First-principles data

We ran DFT (r2SCAN) on IrN₂ (iridium pernitride) [P2₁/c] and found that its formation energy per atom is 0.31 eV atom⁻¹. We ran DFT (r2SCAN) on the (111) surface of Ti3Co20B6 [Fm-3m] and found that its electron work function is 4.59 eV. When the (101̄2) facet of Zr₅Sb₃ [P6₃/mcm] is calculated with r²SCAN+rVV10, the electron work function is 3.92 eV. We ran DFT (r2SCAN) on AlCo₃Si₅ [C2/c] and found that its formation energy per atom is -0.38 eV atom⁻¹. When α-copper(II) orthovanadate [P1̄] is calculated with DFT (r2SCAN), the magnetization M is 0.00 Bohr magnetons per atom. When Hf₂GeSb₃ [P4̄m2] is calculated with DFT (r2SCAN), the compression modulus is 100 GPa. In experiments on ThOTe (P4/nmm), the density is 9.72 g/cm³ (PbFCl type, X-ray density, X-ray diffraction). When ThOTe (thorium oxytelluride) [P4/nmm] is calculated with DFT (r2SCAN), the mass per unit volume is 8.52 g/cc, the energy relative to competing phases is -92 meV per atom and the E_coh is 6.57 eV atom⁻¹. We ran r²SCAN+rVV10 on scheelite-type zirconium germanate and found that its mass per unit volume is 6.06 g/cc, its energy relative to competing phases is -15 meV per atom and its E_coh is 6.45 eV atom⁻¹. As measured, TaON (P21/c) has a band gap of 2.4 eV (powder, metal-loaded photocatalyst). When baddeleyite-type tantalum oxynitride is calculated with r²SCANh, the calculated band gap Eg is 3.07 eV. We ran DFT (r2SCAN) on an interstitial hydrogen atom (Hᵢ) in Mg₄Er₃ [I4/mmm] (remark: in a cell of 14 atoms) and found that its E_bind (single H interstitial) is 0.58 eV and its change in cell volume induced by one extra hydrogen atom is -1.1 Å^3. We ran RPBE on the (111) surface of NiGe2 [Cmce] (no spin) and found that its γ_surf is 0.55 J m-2. We ran DFT (r2SCAN) on AlKSb₄ [Pnma] and found that its magnetization M is 0.00 Bohr magnetons per atom. When ZnAgPrAs₂ [P3m1] is calculated with DFT (r2SCAN), the mass per unit volume is 6.88 g/cc and the energy relative to competing phases is 40 meV per atom. When the (101̄7) facet of InBi₃Te₆ [R3m] is calculated with r²SCAN+rVV10 (remark: may be polar), the γ_surf is 0.47 J m-2. We ran derived from HSE06 and from a hydrogen-like model (on r²SCAN's band mass) on an aluminum-on-silicon substitution (AlSi) in Ir₃Si₅ [P2₁/c] and found that its energy distance of the dopant acceptor level from the valence or conduction band edge, whichever is closer is 0.01 eV. When ZrS [P4/nmm] is calculated with DFT (r2SCAN), the elongation of the crystal's equilibrium form is 1, the flatness of the minimum-surface-energy crystal shape is 2.03, the proportion of the equilibrium particle surface occupied by the dominant facet type is 50 %, the area-weighted mean surface energy from the Wulff construction is 0.53 J m-2, the formation energy of a 5 nm nanoparticle is -1.568 eV atom⁻¹ and the Wulff shape sphericity Ψ is 0.76. When Bi₂RhSr [Cmcm] is calculated with r²SCAN+rVV10, the magnetization M is 0.00 Bohr magnetons per atom. When Li9Nb14S28 [P-1] is calculated with DFT (r2SCAN), the magnetization M is 0.00 Bohr magnetons per atom. We ran r²SCAN+rVV10 on WPb₂O₅ [C2/m] and found that its G-modulus is 19 GPa and its modulus of elasticity in tension is 49 GPa. We ran DFT (r2SCAN) on Mo in dilute solid solution in Hf₃YN₄ [P6₃/mmc] and found that its E_sol(Mo) is 1.14 eV, its heat of solution of molybdenum at its solubility limit is 1.29 eV and its Mo impurity relaxation volume Ω_rel is -1.7 Å^3. We ran r²SCAN+rVV10 on ZnCu₃Mg₂ [R3̄m] and found that its formation energy per atom is -0.16 eV atom⁻¹. We ran DFT (r2SCAN) on ScRh2Tl [Fm-3m] and found that its G-modulus is 66 GPa and its modulus of elasticity in tension is 175 GPa. When Zr₈C₄O₃ [R3̄m] is calculated with DFT (r2SCAN), the mass per unit volume is 6.78 g/cc, the energy relative to competing phases is 15 meV per atom, the E_coh is 7.39 eV atom⁻¹ and the DOS at EF is 0.31 per eV per atom. We ran DFT (r2SCAN) on NiCu₂O₄ [C2/c] and found that its volume is 9.6 Å³/atom.